Ta2GaAl (Cmmm)
functional: MACE-MPA-0 (machine-learned potential)
lowest optical-branch frequency at the BZ center (negative for an imaginary mode): 47.77 cm⁻¹

ordered Ga0.25Al0.75As (No. 115)
functional: DFT (PBE)
lowest optical-branch frequency at the BZ center (negative for an imaginary mode): 73.18 cm⁻¹

wurtzite CdS (P63mc)
functional: r2SCAN meta-GGA
lowest optical-branch frequency at the BZ center (negative for an imaginary mode): 42.34 cm⁻¹

MgY2S4 (No. 187)
functional: PET-OMat-S (machine-learned potential)
lowest optical-branch frequency at the BZ center (negative for an imaginary mode): 40.99 cm⁻¹

YAl2Cu3O6 (No. 12)
functional: MACE-MPA-0+D3(BJ) (machine-learned potential)
lowest optical-branch frequency at the BZ center (negative for an imaginary mode): 44.87 cm⁻¹

Sc2InN3 (P-3m1), at 3 GPa
functional: DFT (PBE)
lowest optical-branch frequency at the BZ center (negative for an imaginary mode): 117.7 cm⁻¹
average high-frequency dielectric constant: 9.467
orientationally averaged refractive index in the long-wavelength limit: 3.077
extraordinary minus ordinary refractive index: -0.054

Cu2O (Pn-3m), -1.5% uniaxial strain along [111]
functional: DFT (PBEsol)
lowest optical-branch frequency at the BZ center (negative for an imaginary mode): 60.04 cm⁻¹

ordered In0.5Ga0.5S0.25Se0.75 (No. 160)
functional: PET-OMAD-S+D3(BJ) (machine-learned potential)
lowest optical-branch frequency at the BZ center (negative for an imaginary mode): 16.72 cm⁻¹